{"formula": "C₅H₁₇N₂NaO₁₁P₂", "sg": "P-1, No. 2", "xc": "HSE", "calculated minimum direct band gap [eV]": 5.73, "bandgap calculated with spin–orbit coupling (SOC) [eV]": 5.67}
{"formula": "MgCa₃Se₄", "sg": "P4/mmm, No. 123", "xc": "HSE", "calculated minimum direct band gap [eV]": 2.95, "bandgap calculated with spin–orbit coupling (SOC) [eV]": 2.80, "calculated smallest direct gap including spin–orbit coupling (SOC) [eV]": 2.80}